- V_O defect in amorphous InGaZnO₄ with a low density of 5.24 g/cm³, averaged over sites: HSE06 (relaxed in HSE06) + transition-state theory with r2SCAN prefactors (remark: a learned potential made the glass; not checked against measurements) lg(k/s⁻¹) of lowest-barrier vacancy hopping at 100 °C in charge state +2 3.1